First-principles data

DFT (r2SCAN) gives monoclinic LaZn3As3 (Cm) (metal: Al) a reduction potential vs. Al of 0.20 V and a gravimetric aluminum storage capacity in the initial reduction step of 320 mAh/g.